Calculated properties

compound  space group  system  theory  result
Nb6Hg2Zn  I4/mmm  -  a learned potential, on slabs that it relaxed and DFT didn't  average surface energy of the equilibrium crystal shape from slabs relaxed with a machine-learned potential rather than DFT 1.74 J m-2; surface area share of the dominant form in the equilibrium morphology (slabs relaxed by ML potential, not DFT) 41 %; flatness of the Wulff construction from slabs optimized with a machine-learned interatomic potential and not with DFT 1.59; equilibrium crystal shape (ECS) elongation from MLFF-relaxed slabs without DFT relaxation 1; equilibrium morphology sphericity (slabs optimised by ML potential, not by DFT) 0.88
LiGe₃P₃  #83  -  a learned potential, on slabs that it relaxed and DFT didn't  average surface energy of the equilibrium crystal shape from slabs relaxed with a machine-learned potential rather than DFT 0.50 J m-2; surface area share of the dominant form in the equilibrium morphology (slabs relaxed by ML potential, not DFT) 77 %; flatness of the Wulff construction from slabs optimized with a machine-learned interatomic potential and not with DFT 1; equilibrium crystal shape (ECS) elongation from MLFF-relaxed slabs without DFT relaxation 2.25; equilibrium morphology sphericity (slabs optimised by ML potential, not by DFT) 0.80
Ca₃Fe₂Si₃O₁₂  #230  -  a learned potential, on slabs that it relaxed and DFT didn't  average surface energy of the equilibrium crystal shape from slabs relaxed with a machine-learned potential rather than DFT 1.89 J m-2; surface area share of the dominant form in the equilibrium morphology (slabs relaxed by ML potential, not DFT) 65 %; flatness of the Wulff construction from slabs optimized with a machine-learned interatomic potential and not with DFT 1; equilibrium crystal shape (ECS) elongation from MLFF-relaxed slabs without DFT relaxation 1; equilibrium morphology sphericity (slabs optimised by ML potential, not by DFT) 0.97
Ba₂SrLa₅Ga₁₂  #166  -  a learned potential, on slabs that it relaxed and DFT didn't  average surface energy of the equilibrium crystal shape from slabs relaxed with a machine-learned potential rather than DFT 0.67 J m-2; surface area share of the dominant form in the equilibrium morphology (slabs relaxed by ML potential, not DFT) 59 %; flatness of the Wulff construction from slabs optimized with a machine-learned interatomic potential and not with DFT 2.83; equilibrium crystal shape (ECS) elongation from MLFF-relaxed slabs without DFT relaxation 1; equilibrium morphology sphericity (slabs optimised by ML potential, not by DFT) 0.76
Gd2GaTaO7  Imma  face: (0 0 1)  a learned potential, on slabs that it relaxed and DFT didn't  average surface energy of the equilibrium crystal shape from slabs relaxed with a machine-learned potential rather than DFT 1.39 J m-2; surface area share of the dominant form in the equilibrium morphology (slabs relaxed by ML potential, not DFT) 38 %; flatness of the Wulff construction from slabs optimized with a machine-learned interatomic potential and not with DFT 1.12; equilibrium crystal shape (ECS) elongation from MLFF-relaxed slabs without DFT relaxation 1.04; equilibrium morphology sphericity (slabs optimised by ML potential, not by DFT) 0.91; area fraction of {001} facets in the Wulff shape (MLIP-relaxed slabs, no DFT relaxation) 0.00 %
CaGeAs  #129  -  a learned potential, on slabs that it relaxed and DFT didn't  average surface energy of the equilibrium crystal shape from slabs relaxed with a machine-learned potential rather than DFT 0.46 J m-2; surface area share of the dominant form in the equilibrium morphology (slabs relaxed by ML potential, not DFT) 62 %; flatness of the Wulff construction from slabs optimized with a machine-learned interatomic potential and not with DFT 1.22; equilibrium crystal shape (ECS) elongation from MLFF-relaxed slabs without DFT relaxation 1; equilibrium morphology sphericity (slabs optimised by ML potential, not by DFT) 0.80
Sm₂NiSiF₂  #194  -  a learned potential, on slabs that it relaxed and DFT didn't  average surface energy of the equilibrium crystal shape from slabs relaxed with a machine-learned potential rather than DFT 0.94 J m-2; surface area share of the dominant form in the equilibrium morphology (slabs relaxed by ML potential, not DFT) 34 %; flatness of the Wulff construction from slabs optimized with a machine-learned interatomic potential and not with DFT 1.64; equilibrium crystal shape (ECS) elongation from MLFF-relaxed slabs without DFT relaxation 1; equilibrium morphology sphericity (slabs optimised by ML potential, not by DFT) 0.90
NaLiSiB₃  #166  -  a learned potential, on slabs that it relaxed and DFT didn't  average surface energy of the equilibrium crystal shape from slabs relaxed with a machine-learned potential rather than DFT 0.69 J m-2; surface area share of the dominant form in the equilibrium morphology (slabs relaxed by ML potential, not DFT) 67 %; flatness of the Wulff construction from slabs optimized with a machine-learned interatomic potential and not with DFT 4; equilibrium crystal shape (ECS) elongation from MLFF-relaxed slabs without DFT relaxation 1; equilibrium morphology sphericity (slabs optimised by ML potential, not by DFT) 0.67
K2CdGeO4  I-42m  face: (0 0 1)  a learned potential, on slabs that it relaxed and DFT didn't  average surface energy of the equilibrium crystal shape from slabs relaxed with a machine-learned potential rather than DFT 0.57 J m-2; surface area share of the dominant form in the equilibrium morphology (slabs relaxed by ML potential, not DFT) 39 %; flatness of the Wulff construction from slabs optimized with a machine-learned interatomic potential and not with DFT 1; equilibrium crystal shape (ECS) elongation from MLFF-relaxed slabs without DFT relaxation 1.58; equilibrium morphology sphericity (slabs optimised by ML potential, not by DFT) 0.91; area fraction of {001} facets in the Wulff shape (MLIP-relaxed slabs, no DFT relaxation) 12 %
Ba₄Sr₅Mn₈TiO₂₇  #160  -  a learned potential, on slabs that it relaxed and DFT didn't  average surface energy of the equilibrium crystal shape from slabs relaxed with a machine-learned potential rather than DFT 1.02 J m-2; surface area share of the dominant form in the equilibrium morphology (slabs relaxed by ML potential, not DFT) 60 %; flatness of the Wulff construction from slabs optimized with a machine-learned interatomic potential and not with DFT 1; equilibrium crystal shape (ECS) elongation from MLFF-relaxed slabs without DFT relaxation 1.85; equilibrium morphology sphericity (slabs optimised by ML potential, not by DFT) 0.89
ZnGa₂SiAs₄  #121  -  a learned potential, on slabs that it relaxed and DFT didn't  average surface energy of the equilibrium crystal shape from slabs relaxed with a machine-learned potential rather than DFT 0.94 J m-2; surface area share of the dominant form in the equilibrium morphology (slabs relaxed by ML potential, not DFT) 53 %; flatness of the Wulff construction from slabs optimized with a machine-learned interatomic potential and not with DFT 1; equilibrium crystal shape (ECS) elongation from MLFF-relaxed slabs without DFT relaxation 1.05; equilibrium morphology sphericity (slabs optimised by ML potential, not by DFT) 0.94
Li₆Ca₂Rh₆As₇  #174  face: (0 0 1)  a learned potential, on slabs that it relaxed and DFT didn't  average surface energy of the equilibrium crystal shape from slabs relaxed with a machine-learned potential rather than DFT 1.17 J m-2; surface area share of the dominant form in the equilibrium morphology (slabs relaxed by ML potential, not DFT) 55 %; flatness of the Wulff construction from slabs optimized with a machine-learned interatomic potential and not with DFT 1.03; equilibrium crystal shape (ECS) elongation from MLFF-relaxed slabs without DFT relaxation 1; equilibrium morphology sphericity (slabs optimised by ML potential, not by DFT) 0.96; area fraction of {001} facets in the Wulff shape (MLIP-relaxed slabs, no DFT relaxation) 6 %